Computed values

With r2SCAN+rVV10 with HSE06 band edges, we obtain for interstitial Ga in chalcopyrite AgGaSe2 [I-42d] (in the growth that favours it most) (remark: further charges may be stable) a formation energy ΔE$_{f}$ with the Fermi level at the center of the bandgap of 2.11 eV.
Calculations on Cl on O's site in Ca2Ge3O8 [C2/m] (site 4i at 0.39 0 0.54, in the growth that favours it most) with r2SCAN with HSE06 band edges yield a formation energy ΔE$_{f}$ with the Fermi level at the center of the bandgap of 1.02 eV.
Calculations on a Cd substitutional on Ag (Cd$_\text{Ag}$) in triclinic Ag$_{2}$Mo$_{2}$O$_{7}$ (chemical potentials from equilibrium with the compound's decomposition products, position 2i, (x, y, z) = (0.23, 0.73, 0.54)) with r2SCAN with HSE06 band edges (remark: further charges may be stable) yield a formation energy ΔE$_{f}$ with the Fermi level at the center of the bandgap of 0.57 eV.
Calculations on a Zr substitutional on Sc (Zr$_\text{Sc}$) in ScVTe$_{2}$O$_{8}$ [No. 14] (Δμ at the growth limit of lowest defect ΔH$_{f}$) with r2SCAN+rVV10 with HSE06 band edges (remark: further charges may be stable) yield a formation energy ΔE$_{f}$ with the Fermi level at the center of the bandgap of -0.10 eV.
Calculations on a Nb substitutional on W (Nb$_\text{W}$) in YWN$_{3}$ [No. 15] (Δμ at the growth limit of lowest defect ΔH$_{f}$) with r2SCAN with HSE06 band edges yield a formation energy ΔE$_{f}$ with the Fermi level at the center of the bandgap of 1.32 eV.
With r2SCAN with HSE06 band edges, we obtain for Gd on Hf's site in Hf3TiO8 [I-42m] (site 2a at 0 0 0, in the growth that favours it most) a formation energy ΔE$_{f}$ with the Fermi level at the center of the bandgap of -0.03 eV.
With r2SCAN+rVV10 with HSE06 band edges, we obtain for a Mn substitutional on Zn (Mn$_\text{Zn}$) in AgZnInSe$_{3}$ [No. 8] (Δμ at the growth limit of lowest defect ΔH$_{f}$) a formation energy ΔE$_{f}$ with the Fermi level at the center of the bandgap of 0.08 eV.
Calculations on Mg on In's site in delafossite CuInO2 [R-3m] (in the growth that favours it most) with r2SCAN with HSE06 band edges yield a formation energy ΔE$_{f}$ with the Fermi level at the center of the bandgap of 0.41 eV.
With r2SCAN with HSE06 band edges, we obtain for a N substitutional on O (N$_\text{O}$) in Y$_{2}$Hf$_{2}$O$_{5}$Se$_{2}$ [No. 139] (8g (0, 0.5, 0.1), in the defect's most favourable growth limit) (remark: further charges may be stable) a formation energy ΔE$_{f}$ with the Fermi level at the center of the bandgap of 0.23 eV.
With r2SCAN with HSE06 band edges, we obtain for Si on Ge's site in rutile GeO2 [P42/mnm] (in the growth that favours it most) a formation energy ΔE$_{f}$ with the Fermi level at the center of the bandgap of 0.69 eV.
Calculations on a Ti substitutional on Al (Ti$_\text{Al}$) in SrAl$_{2}$O$_{4}$ [No. 4] (2a position (0.27, 0.65, 0.2), optimal growth conditions for forming this defect) with r2SCAN with HSE06 band edges yield a formation energy ΔE$_{f}$ with the Fermi level at the center of the bandgap of -0.61 eV.
With r2SCAN with HSE06 band edges, we obtain for a Ta_Tb center in M-TbTaO4 (in the growth environment that most promotes this defect) (remark: further charges may be stable) a formation energy ΔE$_{f}$ with the Fermi level at the center of the bandgap of -0.92 eV.
With r2SCAN with HSE06 band edges, we obtain for a La substitutional on Bi (La$_\text{Bi}$) in Bi$_{2}$O$_{2}$(SeO$_{4}$) [No. 68] (in equilibrium with the competing phases the host would decompose into) a formation energy ΔE$_{f}$ with the Fermi level at the center of the bandgap of 0.15 eV.
With r2SCAN with HSE06 band edges, we obtain for a Pb substitutional on Bi (Pb$_\text{Bi}$) in BaBi$_{2}$B$_{4}$O$_{10}$ [No. 14] (crystallographic site 4e at (0.27, 0.65, 0.63), synthesis conditions most favoring the defect) a formation energy ΔE$_{f}$ with the Fermi level at the center of the bandgap of -0.16 eV.
Calculations on a Cl substitutional on O (Cl$_\text{O}$) in orthorhombic LaYO$_{3}$ [No. 62] (defect on 8d at 0.19, 0.57, 0.69, under the growth conditions where it forms most easily) with r2SCAN with HSE06 band edges yield a formation energy ΔE$_{f}$ with the Fermi level at the center of the bandgap of 0.68 eV.
With r2SCAN with HSE06 band edges, we obtain for an Al substitutional on Hf (Al$_\text{Hf}$) in HfAs$_{2}$O$_{7}$ [No. 14] (Δμ at the growth limit of lowest defect ΔH$_{f}$) (remark: further charges may be stable) a formation energy ΔE$_{f}$ with the Fermi level at the center of the bandgap of 0.64 eV.